{"formula": "LaGd3O6", "sg": "Pm, no. 6", "xc": "MACE-MPA-0 (machine-learned potential)", "formation energy [eV/atom]": -3.58}
{"formula": "GeSi4", "sg": "Imma, no. 74", "xc": "GFN1-xTB (tight binding)", "volume [Å³/atom]": 22.4}
{"formula": "WS2", "case": "nanosheet, isotropic in-plane strain of +3%", "xc": "DFT-PBEsol", "lowest optical phonon at the zone centre (negative if imaginary) [cm⁻¹]": 286.4}
{"formula": "ZrTiSe4", "sg": "P-3m1", "xc": "DFT (LDA)", "elastic constant C33 [GPa]": 67.85, "elastic constant C44 [GPa]": 20.09, "Poisson's ratio (Hill average)": 0.224}
{"formula": "GeSi5", "sg": "P3m1", "xc": "DFT-PBE", "calculated band gap [eV]": 0.57}
{"formula": "YCuOS", "sg": "Pmm2, no. 25", "xc": "DFT-PBE", "remark": "without LO-TO splitting", "highest zone-center phonon [cm-1]": 455}
{"formula": "Mn2STe", "sg": "P21/m", "case": "-1.6% uniaxial strain along [001]", "xc": "DFT-PBE", "largest spin moment on one atom [μB]": 4.051, "energy relative to the unstrained cell [meV/atom]": 1.450, "uniaxial stress, positive in tension [GPa]": -1.342}
{"formula": "CdTiPAs", "sg": "R3m", "case": "+2% biaxial strain in the (0001) plane", "xc": "DFT (LDA)", "lowest optical phonon at the zone centre (negative if imaginary) [cm⁻¹]": 49.79}